Computed values

With DFT (PBEsol), we obtain for Tl2In in P6_3/mmc, hexagonal a resistivity at 300 K of a square wire 8 nm wide, with spin-orbit coupling of 24.0 μΩ cm.

With DFT (PBEsol), we obtain for Ir2P in Fm-3m a resistivity at 300 K of a square wire 8 nm wide, with spin-orbit coupling of 16.9 μΩ cm.

Calculations on CaPt2AuB in P4mm with DFT (PBEsol) yield a resistivity at 300 K of a square wire 8 nm wide, with spin-orbit coupling of 29.8 μΩ cm.

With DFT (PBEsol), we obtain for ScHfN2 in P4/mmm, tetragonal a resistivity at 300 K of a square wire 8 nm wide, with spin-orbit coupling of 17.7 μΩ cm.

With DFT (PBEsol), we obtain for Ta2VRe2 in P4/mmm, tetragonal a resistivity at 300 K of a square wire 8 nm wide, with spin-orbit coupling of 23.0 μΩ cm.

With DFT (PBEsol), we obtain for Cs2Au5In8 in P3m1, trigonal a resistivity at 300 K of a square wire 8 nm wide, with spin-orbit coupling of 38.4 μΩ cm.

With DFT (PBEsol), we obtain for ScRh2In in Fm-3m, cubic a resistivity at 300 K of a square wire 8 nm wide, with spin-orbit coupling of 59.5 μΩ cm.

With DFT (PBEsol), we obtain for CsHf3Bi4Sb in P6/mmm, hexagonal a resistivity at 300 K of a square wire 8 nm wide, with spin-orbit coupling of 42.0 μΩ cm.

With DFT (PBEsol), we obtain for K3Tc4O12 in Im-3m, cubic a resistivity at 300 K of a square wire 8 nm wide, with spin-orbit coupling of 11.1 μΩ cm.